Formula  Space group  Theory  W-site V<sub>zz</sub> [×10²¹ V/m²]  W-site field-gradient asymmetry parameter
V4WRu5  P4/mmm  r2SCAN  1.15  0.00